Task: estimate the AM05 result for substitutional S on the O site (S_{O}) (site 3 of 3) in monoclinic La2CrO6 (C2/c) (substitution level 1/24) (remark: doubtful: it includes the strain energy of another functional's geometry).
Answer: ΔE_sub 3.63 eV

Task: estimate the DFT-PBEsol result for substitutional Te on the P site (Te_{P}) (site 6 of 6) in monoclinic InGa2P3 (Pm) (substitution level 1/12) (remark: doubtful).
Answer: ΔE_sub 1.12 eV

Q: What does DFT-PBEsol give for substitutional Cd on the Al site (Cd_{Al}) (site 4 of 5) in trigonal Ti4CuAl5 (P3m1) (substitution level 1/20)?
A: The ΔE_sub is 0.85 eV.

Q: What does MACE-MPA-0 (machine-learned potential) give for substitutional In on the Pd site (In_{Pd}) (site 2 of 4) in tetragonal HfPd9Zn2 (P4/mmm) (substitution level 1/36)?
A: The ΔE_sub is -1.34 eV.

Task: estimate the DFT-HSE06 result for substitutional S on the O site (S_{O}) (4-fold site) in monoclinic La2ScPdO6 (C2/m) (substitution level 1/18) (remark: doubtful: the cell isn't fully relaxed).
Answer: ΔE_sub 2.00 eV

Task: estimate the DFT (LDA) result for substitutional As on the Se site (As_{Se}) (next to 2 Ge and 1 Sn) in a sheet of ordered Sn0.5Ge0.5Se (substitution level 1/16) (remark: doubtful: it includes the strain energy of another functional's geometry).
Answer: ΔE_sub 1.21 eV

Task: estimate the DFT-r2SCAN result for substitutional In on the Hf site (In_{Hf}) in trigonal HfZr2SnSe8 (P-3m1) (substitution level 1/4) (remark: doubtful: it includes the strain energy of another functional's geometry).
Answer: ΔE_sub 3.93 eV

Q: What does DFT-PBEsol give for substitutional Nb on the Ti site (Nb_{Ti}) (14-fold site) in tetragonal ordered TiPtCuIn0.5Al0.5 (P-4m2) (substitution level 1/8)?
A: The ΔE_sub is 0.81 eV.

Task: estimate the PET-OMAD-S+D3(BJ) (machine-learned potential) result for substitutional N on the As site (N_{As}) (site 6 of 8) in trigonal ordered Ga0.75Al0.25As (P3m1) (substitution level 1/24).
Answer: ΔE_sub 0.12 eV

Task: estimate the DFT (LDA) result for As substituting for Sb (site 4 of 6) in In2GaAl3Sb6 (Pm) (1 in 24) (remark: doubtful: it includes the strain energy of another functional's geometry).
Answer: ΔE_sub -0.32 eV

Q: What does SevenNet-0 (machine-learned potential) give for substitutional Ga on the Si site (Ga_{Si}) (next to 4 Mn and 1 Si) in tetragonal MnFeSi4 (P4/mmm) (substitution level 1/36)?
A: The ΔE_sub is 0.37 eV.

Task: estimate the DFT-r2SCAN result for Ge substituting for Si (site 3 of 3) in La2MnIr3Si4 (C222) (1 in 12) (remark: doubtful: it includes the strain energy of another functional's geometry).
Answer: ΔE_sub 0.26 eV

Task: estimate the r2SCAN+D3(BJ) result for substitutional Cl on the Se site (Cl_{Se}) in monoclinic ordered Mg0.5Zn0.5Se0.25Te0.75 (Pm) (substitution level 1/4).
Answer: ΔE_sub 0.74 eV

Task: estimate the DFT-r2SCAN result for In substituting for Sn in Zr5Sn3C (P63/mcm) (1 in 12).
Answer: ΔE_sub 0.60 eV

Q: What does r2SCAN+SOC give for substitutional Pb on the vanadium site (Pb_{V}) in A15 V3Ir (substitution level 1/24)?
A: The ΔE_sub is 2.92 eV.

Q: What does MS-PBEl give for substitutional Sn on the Al site (Sn_{Al}) (3-fold site) in hexagonal YAl3C3 (P6_3/mmc) (substitution level 1/18) (remark: doubtful: it includes the strain energy of another functional's geometry)?
A: The ΔE_sub is 2.83 eV.

Q: What does DFT-r2SCAN give for substitutional Pt on the Si site (Pt_{Si}) in hexagonal Y5Si3 (P6_3/mcm) (substitution level 1/12)?
A: The ΔE_sub is -0.26 eV.

Task: estimate the r2SCAN+D3(BJ)-ATM+SOC result for substitutional Cu on the Zn site (Cu_{Zn}) in orthorhombic ordered Hg0.75Zn0.25S0.5Se0.5 (Cmm2) (substitution level 1/4) (remark: doubtful: it includes the strain energy of another functional's geometry).
Answer: ΔE_sub 1.55 eV

Task: estimate the DFT-r2SCAN result for substitutional Hf on the Ca site (Hf_{Ca}) in tetragonal CaMgSn6 (P4/mmm) (substitution level 1/4).
Answer: ΔE_sub 1.46 eV

Q: What does DFT-PBEsol give for substitutional Hf on the Zr site (Hf_{Zr}) (14-fold site) in tetragonal Zr3Sb4 (I4/mmm) (substitution level 1/15)?
A: The ΔE_sub is 0.50 eV.

Task: estimate the HSE06+D3(BJ) result for substitutional Nb on the Ta site (Nb_{Ta}) in rhombohedral Zr3TaS8 (R-3m) (substitution level 1/4).
Answer: ΔE_sub 0.22 eV

Task: estimate the r2SCAN+SOC result for substitutional Ga on the Be site (Ga_{Be}) (site 2 of 2) in tetragonal ordered BeSn0.5Si0.5As2 (I-4) (substitution level 1/10) (remark: doubtful: it includes the strain energy of another functional's geometry).
Answer: ΔE_sub 0.93 eV

Task: estimate the DFT-r2SCAN result for C substituting for N (site 1 of 4) in GaAl2N3 (C2/m) (1 in 18).
Answer: ΔE_sub 4.29 eV

Task: estimate the r2SCAN-L result for substitutional Co on the Al site (Co_{Al}) in cubic Cu3AlTe4 (P-43m) (substitution level 1/4) (remark: doubtful: it includes the strain energy of another functional's geometry).
Answer: ΔE_sub 1.04 eV